At the RPBE//r2SCAN+rVV10 level, the etch step (*Si)3Si(NH2) + HF(g) → (*Si)2SiF(NH2) + *SiH (HF breaking the Si-Si back bond) on Si(111), with one H on each top Si atom (1.15 nm² cell) (remark: r2SCAN+rVV10 missed its lab check on barriers) shows an activation barrier (from the adsorbed state) of 2.13 eV, a transition-state energy (relative to the separated reactants) of 1.82 eV and a reverse barrier of 1.69 eV.
At the ωB97M-V//r2SCAN+rVV10 level, the reaction O-H* + Hf(OtBu)4 → O-Hf(OtBu)3* + tBuOH (Hf(OtBu)4 = tetrakis(tert-butoxo)hafnium) at a full inhibitor layer of butylphosphonic acid (bound by BuPO3H2 + OH* → PC4H10O3* + H2O; 3.4 per nm²) on a-SiO2 (4.1 OH/nm²) (1.45 nm² cell) (remark: not checked against measurements; crowded by its periodic images; from a constrained structure, not a true saddle; one patch of a glass that a learned potential made; other bonds change too; the slab has a lower form) shows an activation barrier (from the adsorbed state) of 6.49 eV.